DFT results

Calculations on a 2D slab of Pt₃SeS₅ (#8) (2 layers) with HSE06+D3 yield an energy of cleavage of 0.37 J/m². With HSE06+D3, we obtain for a 2D slab of Pd₂S₃ (#59) (2 layers) an energy of cleavage of 0.25 J/m². With HSE06+D3, we obtain for a 2D slab of ZrSe₂ (#186) (1 layer) an energy of cleavage of 0.23 J/m². With r²SCAN+D3(BJ), we obtain for a 2D slab of Hf₃Zr₂SSe₉ (#8) (1 layer) an energy of cleavage of 0.34 J/m². Calculations on a 2D slab of GaSF (#160) (1 layer) with PET-MAD-S 1.6+D3(BJ) (machine-learned potential) yield an energy of cleavage of 0.48 J/m². With rVV10, we obtain for a sheet of MgMoO4 (C2/c) (1 layer) an energy of cleavage of 0.43 J/m². With PET-OMat-S+D3(BJ) (machine-learned potential), we obtain for a 2D slab of Bi₅SbSe₂Te₇ (#8) (1 layer) an energy of cleavage of 0.39 J/m². Calculations on a 2D slab of At (#64) (1 layer) with HSE06+D3 yield an energy of cleavage of 0.15 J/m².